Calculated properties

TiSe₂, free-standing 2D crystal by r2SCAN → work function 5.43 eV
4H-SiC (#186), -1.5% biaxial strain in (101̄0), no Poisson relaxation by Vashishta (force field) → energy relative to the unstrained cell 7.814 meV/atom, mean in-plane stress, positive in tension -8.386 GPa